Q: What does DFT-HSE06 give for a neutral Sc vacancy (site 2 of 2) in Sc3PdAg3O8 (space group C2/m) (30-atom cell)?
A: The net spin moment of the cell is 3 μB and the largest spin moment on one atom is 0.786 μB.

Task: estimate the DFT-r2SCAN result for a neutral Cs-on-Sr antisite in Cs2Sr2AsSb (space group P4mm) (24-atom cell).
Answer: net spin moment of the cell 1 μB and largest spin moment on one atom 0.241 μB